Calculated properties

hybrid DFT (HSE06) run on Sn2Nb2O7 (space group C2/m, No. 12) finished: magnetization M = 0.00 μ_B/atom